Task: estimate the r²SCAN result for tetragonal MnPd2Au [P4/mmm].
Answer: magnitude of CQ(Pd) 69.3 MHz and highest ν_NQR(Pd) 20.7 MHz

Q: What does r²SCAN+rVV10 give for CsK2HgCl5 [Immm]?
A: The magnitude of CQ(K) is 1.75 MHz and the highest ν_NQR(K) is 0.885 MHz.

Q: What does r²SCAN give for trigonal Rb3Li2ZnF9 [P-3m1]?
A: The magnitude of CQ(Zn) is 0.725 MHz and the highest ν_NQR(Zn) is 0.218 MHz.

Q: What does r²SCAN+rVV10 give for Ca3Th2HfAs6 [C2/m]?
A: The magnitude of CQ(Hf) is 57.6 MHz and the highest ν_NQR(Hf) is 12.0 MHz.